DFT results

a-InGaZnO₄ cooled at a rate of 270 × 10¹² K/s, O atom (bonded to 2 In, 1 Ga and 1 Zn at 1.89 to 2.24 Å), non-defective cell, melt-quench realization 8 by DFT (r2SCAN) (remark: such values missed their lab check; a learned potential made the glass) -> ¹⁷O quadrupolar coupling constant C_Q -3.17 MHz, electric-field-gradient (EFG) asymmetry η 0.82